Calculated properties

Na2FeSe2 [Ibam] by LAK (remark: not the ground state) -> maximum spin magnetic moment on a single atom 3.421 μB
M'-type gadolinium tantalate by mTASK -> maximum spin magnetic moment on a single atom 6.773 μB
SrCa5Ir2O12 [P1] by mTASK -> maximum spin magnetic moment on a single atom 1.784 μB
ZnVO3 [P-1], (001) surface, 5.0 Å film by r²SCAN -> maximum spin magnetic moment on a single atom 0.786 μB
RbEuS2 [R-3m] by HISS -> maximum spin magnetic moment on a single atom 6.062 μB
TiVO4 [P-1] by GGA-PBEsol -> maximum spin magnetic moment on a single atom 0.681 μB
Fe3PtN [R-3m] by HISS -> maximum spin magnetic moment on a single atom 2.956 μB
Ag2Cu2TeO6, (010) film, about 9 Å thick (on the ordered crystal's own axes), with Co for the outermost Cu by BEEF-vdW (remark: doubtful: the run may have ended in a false, metastable or unconverged electronic or spin state) -> maximum spin magnetic moment on a single atom 2.443 μB
tantalum pentoxide [Pmmn], point defect Cr_Ta, doped with 12.5% chromium by r²SCAN+rVV10 (remark: doubtful: differences from other cells or methods may come from unequal k-meshes, smearings or other settings) -> maximum spin magnetic moment on a single atom 0.943 μB
MnFe8Pt2Pd [Pm], neutral point defect Mn_Fe (site 2 of 5), 24 atoms per supercell by GGA-PBEsol (remark: not the ground state) -> maximum spin magnetic moment on a single atom 3.067 μB
Rb2NaMnO4 [P21/m] by r²SCAN+rVV10 -> maximum spin magnetic moment on a single atom 1.544 μB
FrOsF6 [R-3] by r²SCAN -> maximum spin magnetic moment on a single atom 2.281 μB
SrNi2F6 [P-31m], (11-20) slab, 10.4 Å slab by r²SCAN -> maximum spin magnetic moment on a single atom 1.754 μB
rock salt gallium nitride [Fm-3m], point defect W_Ga, 1/16 substitution by r²SCAN (remark: doubtful: differences from other cells or methods may come from unequal k-meshes, smearings or other settings) -> maximum spin magnetic moment on a single atom 1.607 μB
Ir4CoAl5 [P4/mmm], (110) slab, 6.3 Å slab by HSE12s (remark: doubtful) -> maximum spin magnetic moment on a single atom 1.861 μB
CoVO4 [Cmcm], (100) surface, 8.1 Å film by HISS (remark: doubtful) -> maximum spin magnetic moment on a single atom 0.815 μB
CsCrTe2 [R3m] by DFT-LDA -> maximum spin magnetic moment on a single atom 3.417 μB
RbCl [R3m], S substituting for Cl (site 2 of 2), 7.14% S by LAK (remark: doubtful: differences from other cells or methods may come from unequal k-meshes, smearings or other settings) -> maximum spin magnetic moment on a single atom 0.522 μB
MgLa2MnO6 [R-3], (11-20) slab, 5.5 Å slab by HSE (remark: doubtful: the result may have an error that comes from the set-up or the analysis) -> maximum spin magnetic moment on a single atom 2.587 μB
double perovskite Ca2FeOsO6 by mBEEF (remark: doubtful: the moment doesn't fit the electron count, so bands are partly filled on this k-mesh) -> maximum spin magnetic moment on a single atom 4.074 μB
U2PN2 [P-3m1], (10-11) slab, 11.6 Å slab by GGA-PBEsol (remark: doubtful) -> maximum spin magnetic moment on a single atom 1.238 μB
Cs2MnF5 [P4/mmm] by r²SCAN (remark: not the ground state) -> maximum spin magnetic moment on a single atom 3.440 μB
Ca2NiN2 [I4/mmm] by WC -> maximum spin magnetic moment on a single atom 0.967 μB
InAl2BP4 [Cm], neutral point defect V_P (site 3 of 4), 32 atoms per supercell by r²SCAN -> maximum spin magnetic moment on a single atom 0.185 μB
Fe2BiSb3F16 [Cm] by r²SCAN -> maximum spin magnetic moment on a single atom 3.579 μB, mixing energy relative to FeBi2F8 and FeSb2F8 in the C2/m structure 9.330 meV/atom
Cu2MoCl6 [R-3] by HSE06+D3(BJ) -> maximum spin magnetic moment on a single atom 1.787 μB
Fr4TeO5 [I4], point defect Nb_Te, 1/4 substitution by r²SCAN (remark: doubtful: the cell's symmetry or starting geometry may have kept it from a lower structure) -> maximum spin magnetic moment on a single atom 0.259 μB
V8O19N [P1] by rVV10 -> maximum spin magnetic moment on a single atom 0.533 μB
Sr3Cr2O8 [C2] by r²SCAN -> maximum spin magnetic moment on a single atom 0.817 μB
BaMoF6, (11-20) thin film, ≈11-Å-thick layer with the outermost F substituted by Br, indices in the ordered crystal's lattice basis by HISS -> maximum spin magnetic moment on a single atom 1.317 μB
BaLa2RuO6 [R-3] by DFT-LDA -> maximum spin magnetic moment on a single atom 1.407 μB
RuTlTeO6 [P312], (11-20) slab, 7.9 Å slab by HISS -> maximum spin magnetic moment on a single atom 1.790 μB